Computed values

[ωB97M-V without VV10//ωB97X-D3(BJ)] gaseous Ni(NH2), name: amidonickel (remark: not checked against measurements): average static electronic dipole polarizability = 6.94 Å^3
[ωB97M-V without VV10//ωB97X-D3(BJ)] gaseous RuHCl, name: chlorohydridoruthenium (remark: not checked against measurements; a ground state's spin is unsure): average static electronic dipole polarizability = 8.20 Å^3
[ωB97M-V without VV10//ωB97X-D3(BJ)] gaseous RuCl2Br, name: bromodichlororuthenium (remark: not checked against measurements): average static electronic dipole polarizability = 14.0 Å^3
[ωB97M-V without VV10//ωB97X-D3(BJ)] gaseous Pd(acac), name: (acetylacetonato)palladium (remark: not checked against measurements): average static electronic dipole polarizability = 14.8 Å^3
[ωB97M-V without VV10//ωB97X-D3(BJ)] gaseous SeH(iPr), name: hydrido(isopropyl)selenium (remark: not checked against measurements): average static electronic dipole polarizability = 10.2 Å^3
[ωB97M-V without VV10//ωB97X-D3(BJ)] gaseous AsOBr2, name: dibromooxoarsenic (remark: not checked against measurements): average static electronic dipole polarizability = 12.4 Å^3
[ωB97M-V without VV10//ωB97X-D3(BJ)] gaseous BCl2(AsH3), name: (arsine)dichloroboron (remark: not checked against measurements): average static electronic dipole polarizability = 12.7 Å^3
[ωB97M-V without VV10//ωB97X-D3(BJ)] gaseous Ru(CO)2(NH3), name: amminedicarbonylruthenium (remark: not checked against measurements): average static electronic dipole polarizability = 12.9 Å^3
[ωB97M-V without VV10//ωB97X-D3(BJ)] gaseous Pt(CO)2(PF3), name: dicarbonyl(trifluorophosphine)platinum (remark: not checked against measurements): average static electronic dipole polarizability = 13.4 Å^3
[ωB97M-V without VV10//ωB97X-D3(BJ)] gaseous IrOF4, name: tetrafluorooxoiridium (remark: not checked against measurements): average static electronic dipole polarizability = 6.95 Å^3
[ωB97M-V without VV10//ωB97X-D3(BJ)] gaseous SnOI2, name: diiodooxotin (remark: not checked against measurements): average static electronic dipole polarizability = 17.1 Å^3
[ωB97M-V without VV10//ωB97X-D3(BJ)] gaseous Hf(NH3), name: amminehafnium (remark: not checked against measurements): average static electronic dipole polarizability = 20.2 Å^3
[ωB97M-V without VV10//ωB97X-D3(BJ)] gaseous CBrI, name: bromoiodomethylene (remark: not checked against measurements): average static electronic dipole polarizability = 10.9 Å^3
[ωB97M-V without VV10//ωB97X-D3(BJ)] gaseous ZnH(SH), name: hydrido(sulfanyl)zinc (remark: not checked against measurements): average static electronic dipole polarizability = 7.32 Å^3
[ωB97M-V without VV10//ωB97X-D3(BJ)] gaseous Al(CF3)Cl2, name: dichloro(trifluoromethyl)aluminium (remark: not checked against measurements): average static electronic dipole polarizability = 9.78 Å^3
[ωB97M-V without VV10//ωB97X-D3(BJ)] gaseous IrCl3(OH), name: trichloro(hydroxo)iridium (remark: not checked against measurements): average static electronic dipole polarizability = 15.0 Å^3
[ωB97M-V without VV10//ωB97X-D3(BJ)] gaseous GaH2(OtBu), name: (tert-butoxo)dihydridogallium (remark: not checked against measurements): average static electronic dipole polarizability = 12.5 Å^3
[ωB97M-V without VV10//ωB97X-D3(BJ)] gaseous AlBr2, name: aluminium dibromide (remark: not checked against measurements): average static electronic dipole polarizability = 11.4 Å^3
[ωB97M-V without VV10//ωB97X-D3(BJ)] gaseous SiEtCl2, name: dichloro(ethyl)silicon (remark: not checked against measurements): average static electronic dipole polarizability = 12.2 Å^3
[ωB97M-V without VV10//ωB97X-D3(BJ)] gaseous HfCl4(PMe3), name: tetrachloro(trimethylphosphine)hafnium (remark: not checked against measurements): average static electronic dipole polarizability = 23.7 Å^3
[ωB97M-V without VV10//ωB97X-D3(BJ)] gaseous Hf(iPr)(OMe)3, name: isopropyltrimethoxohafnium (remark: not checked against measurements): average static electronic dipole polarizability = 19.9 Å^3
[ωB97M-V without VV10//ωB97X-D3(BJ)] gaseous GeCl3(OAc), name: (acetato)trichlorogermane (remark: not checked against measurements): average static electronic dipole polarizability = 14.8 Å^3
[ωB97M-V without VV10//ωB97X-D3(BJ)] gaseous SH(OiPr), name: hydrido(isopropoxo)sulfur (remark: not checked against measurements): average static electronic dipole polarizability = 9.83 Å^3
[ωB97M-V without VV10//ωB97X-D3(BJ)] gaseous Zn(OtBu), name: (tert-butoxo)zinc (remark: not checked against measurements): average static electronic dipole polarizability = 13.5 Å^3
[ωB97M-V without VV10//ωB97X-D3(BJ)] gaseous In(OMe)2, name: dimethoxoindium (remark: not checked against measurements): average static electronic dipole polarizability = 12.4 Å^3
[ωB97M-V without VV10//ωB97X-D3(BJ)] gaseous Me-amd, name: the neutral radical of the N,N'-dimethylacetamidinato ligand (remark: not checked against measurements): average static electronic dipole polarizability = 10.7 Å^3
[ωB97M-V without VV10//ωB97X-D3(BJ)] gaseous NsBu2, name: di-sec-butylaminyl radical (remark: not checked against measurements): average static electronic dipole polarizability = 16.4 Å^3
[ωB97M-V without VV10//ωB97X-D3(BJ)] gaseous BMe2(OAc), name: (acetato)dimethylborane (remark: not checked against measurements): average static electronic dipole polarizability = 10.4 Å^3
[ωB97M-V without VV10//ωB97X-D3(BJ)] gaseous MoMeF2, name: difluoro(methyl)molybdenum (remark: not checked against measurements): average static electronic dipole polarizability = 7.93 Å^3
[ωB97M-V without VV10//ωB97X-D3(BJ)] gaseous GaMe2(vinyl), name: dimethyl(vinyl)gallium (remark: not checked against measurements): average static electronic dipole polarizability = 12.0 Å^3
[ωB97M-V without VV10//ωB97X-D3(BJ)] gaseous TiEt, name: ethyltitanium (remark: not checked against measurements): average static electronic dipole polarizability = 18.9 Å^3
[ωB97M-V without VV10//ωB97X-D3(BJ)] gaseous ZnH(OSiMe3), name: hydrido(trimethylsiloxo)zinc (remark: not checked against measurements): average static electronic dipole polarizability = 13.4 Å^3